First-principles data

| formula | space group | case | theory | result |
|---|---|---|---|---|
| Y3Ge7 | Cmmm | (010) facet, Y termination above Ge | r2SCAN | WF 2.38 eV |
| 4H-SnS2 | P63mc | neutral S vacancy, site 2a at 0 0 0.12, S-rich | r2SCAN+rVV10 | total magnetic moment change ΔM 0.0 μB |